Simulation summary

| Compound | System | Method | Remark | Result |
|---|---|---|---|---|
| Mo (110), bare | tricarbonyl(trimethylenemethane)ruthenium adsorbed on a full inhibitor layer of 3-hexyne (bound by hexyne → C6H9* + ½ H2; 3.3 per nm²), less one molecule per cell,, A = 1.54 nm² per cell | r2SCAN+rVV10 | not checked against measurements | molecular ΔE_ads (negative for binding) -1.75 eV |
| an isolated pair of neutral As and Lu atoms | lowest electronic state found, relative to the separate atoms | scalar-relativistic r2SCAN | not checked against measurements | interaction potential at an internuclear distance of 0.8 Å 472.7 eV; interaction potential at an internuclear distance of 0.9 Å 289.1 eV; interaction potential at an internuclear distance of 1 Å 181.5 eV; interaction potential at an internuclear distance of 1.1 Å 114.9 eV; interaction potential at an internuclear distance of 1.2 Å 73.33 eV; interaction potential at an internuclear distance of 1.3 Å 47.07 eV |
| breakup of surface-bound SiH2N(CH3)2 into surface-bound SiHN(CH3)2 and H fragments on (021)-oriented, Si-terminated C49 TiSi2 (crystal axes chosen so that a < c < b) | - | harmonic transition-state theory on r2SCAN+rVV10//rev-vdW-DF2 | the same calculation in rev-vdW-DF2 missed its lab check on barriers | base-10 logarithm of the forward reaction rate constant in s⁻¹ at 200 °C 10.8; base-10 logarithm of the forward reaction rate constant in s⁻¹ at 300 °C 11.2; base-10 logarithm of the forward reaction rate constant in s⁻¹ at 400 °C 11.5; lg(k_rev/s⁻¹) at 300 °C, site-normalised, unit coverages 6.6 |
| gas-phase dissociation HfH(NMe2)3⁺ → HfH(NMe2)2 + NMe2⁺ | - | ωB97M-V//ωB97X-D3(BJ) | not checked against measurements; a ground state's spin is unsure; the ion is taken intact, though it has a lower isomer | reaction energy for dissociation at 0 K 5.74 eV |